Bi₂F₂OSr₂Ti₂ [I4/mmm] | PBEsol | atomic volume 19.8 Å³ per atom